Computed values

With MACE-MPA-0 (machine-learned potential), we obtain for the point defect Ga_{C} in rhombohedral beta-CuCNS (1 out of 8) an energy of substitution of 1.13 eV.

Calculations on the point defect Sn_{In} (site 1 of 3) in GaIn5Sb6 (#25) (1 out of 20) with DFT-r2SCAN yield a lattice parameter a of 4.586 Å, a unit cell dimension b of 13.84 Å, a lattice constant c of 6.492 Å, a mean dopant-site bond length (CN = 4) of 2.864 Å and a ΔV_atom/V_atom of 0.602 %.

With DFT-HSE06, we obtain for the point defect As_{P}⁰ (next to 4 Al) in Al3GaP2As2 (#156) (supercell of 32 atoms) a calculated widest gap in the density of states around EF of 2.063 eV and a calculated E_gap (HOMO-LUMO) of 2.063 eV.

With DFT (LDA), we obtain for Cd8Zr3TiO16 (P2) (remark: doubtful: it includes the strain energy of another functional's geometry) a mixing enthalpy with respect to P4322 Cd2TiO4 and P4322 Cd2ZrO4 of 3.027 meV per atom.

With mBEEF, we obtain for the point defect V_{Au}⁰ in Au2Pd6Pt (#12) (supercell size: 36 atoms, reference: pure elements) (remark: doubtful: it includes the strain energy of another functional's geometry) a formation enthalpy of 1.32 eV.

Calculations on the point defect Mo_{P} (site 2 of 2) in CaP2N4 (#9) (1 out of 8) with DFT-PBEsol yield a total spin magnetic moment of the cell of 1 μB.

Calculations on the point defect Ge_{N} (site 2 of 2) in calcium silicon nitride (#33) (1 out of 16) with SevenNet-0 (machine-learned potential) yield an energy of substitution of 4.80 eV.

Calculations on PdBr3 (#12) with MACE-MPA-0 (machine-learned potential) (remark: doubtful: it includes the strain energy of another functional's geometry) yield an enthalpy of formation of -0.40 eV/atom.